{"compound": "GeBi2Se4", "space_group": "#166", "method": "r2SCAN+rVV10", "remark": "without LO-TO splitting", "highest-frequency Γ mode without LO–TO splitting [cm⁻¹]": 188}
{"compound": "NiLa2N2", "space_group": "#139", "method": "HSE12", "remark": "without LO-TO splitting", "highest-frequency Γ mode without LO–TO splitting [cm⁻¹]": 545}
{"compound": "ordered In0.5Al0.5Se", "space_group": "#15", "method": "HSE06", "mean Al–neighbor distance (4 nearest neighbors) [Å]": 2.402}
{"compound": "AuPbAs", "space_group": "R3m", "method": "r2SCAN", "min. optical phonon freq. at Γ (imag. as negative) [cm⁻¹]": 44.08}